PBEsol run on Ta5C4SCl in P3m1, (0001) slab finished: surface energy = 0.05 J/m2
r²SCAN run on NdAg2Ge2 in I4/mmm, (112) slab finished: surface energy = 1.01 J/m2